Simulation summary

compound & space group & case & theory & net moment [μB/atom] \\
\hline
Co1 Fe4 Ga2 (0001) & R-3m & 5.8 Å thick film & DFT (r2SCAN) & 1.8 \\